r²SCAN+rVV10 predicts that the reaction O-H* + InCl3 → O-InCl2* + HCl (first ligand exchange) on hydroxylated α-cristobalite SiO2(101) (single silanols, 4.9 OH/nm²) (1.63 nm² surface cell) (remark: not checked against measurements) has an adsorption energy prior to reaction (negative values indicate binding) of -1.33 eV, an E(separated products) − E(separated reactants) of -0.26 eV, a reaction energy from separated reactants to separated products at the most favorable site found of -0.41 eV, an energy of reaction with all products still adsorbed, relative to the isolated reactants of -0.73 eV and an energy cost of releasing the product molecule from the surface into the gas phase of 0.47 eV.
rev-vdW-DF2//r²SCAN+rVV10 gives the etch step (*O)(*Si)(*SiF)SiF + HF(g) → (*O)(*SiF)SiF2 + *SiH (HF breaking the Si-Si back bond; O inserted in one of its back bonds) on silicon (100) surface in the 2×1 reconstruction with one fluorine atom at each end of every dimer (1.18 nm² supercell) (remark: not checked against measurements) a pre-reaction adsorption energy (negative = favorable) of -0.39 eV and an energy change on forming the product from the separated reactants of -1.29 eV.
HSE06-D3(BJ)//r²SCAN+rVV10 gives the reaction SiH3Cl(g) → SiH2Cl* + H* (dissociative adsorption) at neighbouring atoms of two dimers in one row (bare Ge and bare Ge) on clean Ge(001)-2×1 (2.56 nm² cell) (remark: not checked against measurements) an adsorption energy prior to reaction, negative for binding of -0.54 eV and an E(product) − E(separated reactants) of -1.43 eV.